Simulation summary

According to DFT-r2SCAN, an In atom (bonded to 5 O; 3.98 Å from the defect) at interstitial H (charge -1; as H on metal; nearest metals Zn at 1.8 Å, In at 1.9 Å, Zn at 2.5 Å, In at 2.7 Å and Ga at 3.3 Å) in amorphous In-Ga-Zn oxide (In:Ga:Zn = 3:1:2) (remark: such values missed their lab check, which had only other elements; a learned potential made the glass; usually not the lowest form at this charge; includes a lasting rearrangement of the glass) has a ¹¹⁵In NQCC (C_Q) of 180 MHz and an EFG tensor asymmetry of 0.82.

According to scalar-relativistic Hartree-Fock, an isolated neutral F–Pb atom pair (spin-polarized (unrestricted), lowest state found) (remark: unlike r2SCAN's) has a number of unpaired electrons (nα − nβ) at r = 0.35 Å of 3, a number of unpaired electrons (nα − nβ) at r = 0.7 Å of 3 and a number of unpaired electrons (nα − nβ) at r = 1.1 Å of 3.

At the DD-PBE0 on HSE06 geometries level, V_Si–Fᵢ in 4H-SiC (4H polytype, charge 0, spin 3/2, on the hexagonal site of Si, about Cs symmetry, nucleus: C with 4 Si at 1.88 to 1.89 Å, 2.87 Å from the atom with the most spin, mean of 2 alike) (remark: a state with opposed spins is lower; not HSE06's ground state) shows an A_iso(¹³C) of 5.17 MHz, an anisotropic ¹³C HFC A_aniso (A∥ = A_iso + 2A_aniso) of 1.40 MHz and a spin density integrated over the atom's Voronoi cell of 0.038 electrons.

At the rev-vdW-DF2 level, the reaction Mo(NH3)(Cp)* → Mo(NH3)* + (Cp)* on Mo/N-terminated β-Mo2N(001) (remark: this method puts whole depositions too far uphill) shows a reaction energy with each species adsorbed separately of 0.00 eV.

According to one-shot HSE06 on r2SCAN+rVV10 orbitals and geometries, a substrate-free HfO₂ film 6 cation layers thick, cut parallel to the (100) plane of the monoclinic P21/c crystal (1 × 3 O removed and 1 × 2 N added per 27 Å² of each surface) (remark: not checked against measurements) has a specific surface energy (mean of both faces, relative to the crystal and free NH3 and H2O at 0 K) of 4.55 J/m^2, an E − E_ref (ref.: bulk monoclinic P21/c with isolated NH₃ and H₂O at 0 K) of 1286.5 meV per cation, a reaction energy per 3 O replaced by 2 N in the bare film, consuming NH₃ and releasing H₂O (negative if favorable) of 4.619 eV and an ionisation energy change ΔIE from the bare film (bulk band-edge reference, two-face average) of -1.90 eV.

At the DFT-r2SCAN level, the (0001) I2 intrinsic stacking fault in AlN [P6₃mc, No. 186] (repeat distance 50 Å) (remark: not checked against measurements) shows a theoretical decrease in band gap of 0.471 eV, a valence band maximum relative to that of the perfect crystal of 0.055 eV and a conduction band minimum relative to that of the pristine bulk of -0.416 eV.

At the DFT-HSE06 level, Si_Zr in monoclinic ZrO₂ (total magnetic moment 1 μB for q = -1 and 0 μB for q = -2) (remark: the host also self-traps holes; such values missed their lab check) shows an emission FWHM at 0 K for hole capture in charge state -2 of 0.63 eV.

According to HSE06 (partly with r2SCAN force constants) + T-matrix and Boltzmann transport, Li on Si's site in diamond cubic Si [Fd-3m] (charge -1, 2 unpaired electrons, no free-carrier scattering, 1e20 defects/cm³) (remark: the same calculation in r2SCAN missed its lab check on dopants that give free carriers; leaves out scattering by the defect's spin or reorientation; rough, as its electronic state depends on the k-points; rough, as an atom is too loosely held to be harmonic) has a phonon thermal conductivity at 300 K with the defect's mass mismatch but unchanged force constants of 147 W/(m K) and a lattice thermal conductivity κL at 300 K including only the force-constant perturbation of the defect of 42.6 W/(m K).

At the DFT-r2SCAN level, an O atom (bonded to 3 Zn; 3.35 Å from the defect) at interstitial H (charge -1; as a hydroxyl; nearest metals Zn at 2.3 Å, Zn at 2.4 Å, Zn at 2.8 Å, Zn at 2.8 Å and In at 2.8 Å) in amorphous InGaZnO_x (In/Ga/Zn molar ratio 5/1/6) (remark: not checked against measurements; a learned potential made the glass; it may ionize in a larger cell; metals trap two of the electrons, and in HSE06 such forms are almost never as stable as charge +1; includes a lasting rearrangement of the glass; without the cell's charged background, about 0.2 eV higher per unit of positive charge; with the core hole its sign may differ) shows an initial-state oxygen 1s core-electron binding energy minus its mean value in the film without defects of -0.61 eV and a change in the atom's initial-state O 1s binding energy on introducing the defect of 0.15 eV.

According to harmonic transition-state theory on r2SCAN+rVV10//rev-vdW-DF2, CH₂C* → CH₂* + C* on Al/Ir-terminated IrAl(110) (remark: the same calculation in rev-vdW-DF2 missed its lab check on barriers) has a log10 of the forward rate constant in s⁻¹ at 200 °C of -8.8, a log10 of the forward rate constant in s⁻¹ at 300 °C of -5.0, a log10 of the forward rate constant in s⁻¹ at 400 °C of -2.4 and a log10 of the site-normalized backward rate constant in s⁻¹ at unit coverages, 300 °C of 3.7.

At the DFT-r2SCAN level, polar orthorhombic (Pca21) ZrO2 with Al on 12.5% of the cation sites and Ta on 12.5% of the cation sites (stress-free, one quasi-random Zr24Al4Ta4O64 cell, single domain, axis 1 the long one and 3 along the polarization as counted from fluorite) (remark: not checked against measurements) shows an elastic constant C44 of 70 GPa, an elastic constant C55 of 34 GPa and an elastic constant C66 of 77 GPa.

According to optB88-vdW on rev-vdW-DF2 geometries, an ordered monolayer of the carboxylic acid C11H5F17O2 (R-COOH → RCOO* + H*, R = 1H,1H,2H,2H-perfluorodecyl, H* on a surface anion) on bare Cu2O(111) (3.23 molecules per nm², 1 per cell) (remark: not checked against measurements; a non-stoichiometric surface may be more stable; includes a rearrangement of the surface) has an average reaction energy per adsorbate (uncoated surface and gas as reference, negative = favourable) of -2.80 eV.